First-principles data

Crystal  Symmetry  System  Method  Result
ferroelectric orthorhombic HfO2  -  Si–Si complex (SiHf–SiHf), charge -2, C1 symmetry, atom: the defect's Si with the shorter distance to its nearest O, with 3 O, 1 Si and 1 Hf as neighbours  r²SCAN  Einstein frequency along the stiffest axis (all other atoms fixed) 696 cm⁻¹; Einstein-oscillator wavenumber ν̃_E for one atom vibrating along its second-stiffest axis in an otherwise rigid lattice 585 cm⁻¹; Einstein wavenumber along the softest principal axis (all other atoms fixed) 419 cm⁻¹
4H-SiC  -  Sc–P complex (ScSi–PC), 4H polytype, charge 0, C3v symmetry, atom: the defect's P, with 3 Si and 1 Sc as neighbours  HSE06 at r2SCAN's lattice  Einstein frequency along the stiffest axis (all other atoms fixed) 463 cm⁻¹
wurtzite AlN  P63mc  Zr on Al's site next to interstitial H, charge -1, Cs symmetry, atom: the defect's H, with 2 Al and 1 Zr as neighbours  r²SCAN  Einstein frequency along the stiffest axis (all other atoms fixed) 1866 cm⁻¹; Einstein-oscillator wavenumber ν̃_E for one atom vibrating along its second-stiffest axis in an otherwise rigid lattice 1512 cm⁻¹; Einstein wavenumber along the softest principal axis (all other atoms fixed) 1211 cm⁻¹
zinc-blende InP  F-43m  O on P's site next to Si on In's site, charge 0, Cs symmetry, atom: the defect's Si, with 1 O and 3 P as neighbours  r²SCAN  Einstein frequency along the stiffest axis (all other atoms fixed) 577 cm⁻¹; Einstein-oscillator wavenumber ν̃_E for one atom vibrating along its second-stiffest axis in an otherwise rigid lattice 369 cm⁻¹; Einstein wavenumber along the softest principal axis (all other atoms fixed) 320 cm⁻¹